{"compound": "HfTiAs", "space_group": "P-62m", "method": "PET-OMAD-S (machine-learned potential)", "average volume per atom [Å³/atom]": 16.9}
{"compound": "ordered Mg0.25Cd0.75S0.5Se0.5", "space_group": "R-3m", "method": "SevenNet-l3i5 (machine-learned potential)", "average volume per atom [Å³/atom]": 21.6}
{"compound": "ordered MgW0.5Mo0.5N2", "space_group": "P-6m2", "method": "SCAN+rVV10", "average volume per atom [Å³/atom]": 9.6}
{"compound": "ordered CuCdS0.5Se1.5", "space_group": "Cmmm", "method": "PET-MAD-S 1.6 (machine-learned potential)", "average volume per atom [Å³/atom]": 19.5}
{"compound": "Zn2SO4", "space_group": "P2/c", "method": "MACE-MPA-0+D3(BJ) (machine-learned potential)", "average volume per atom [Å³/atom]": 14.4}
{"compound": "MnGe", "space_group": "P6/mmm", "system": "spins alternating (0001) planes", "method": "HSE12s", "average volume per atom [Å³/atom]": 20.0}
{"compound": "Zr3NiGe2Si2", "space_group": "Pmm2", "system": "20 GPa", "method": "PET-OMat-S (machine-learned potential)", "average volume per atom [Å³/atom]": 15.2}
{"compound": "Pb5SnZnS7", "space_group": "R3m", "method": "GGA-PBEsol", "average volume per atom [Å³/atom]": 23.9}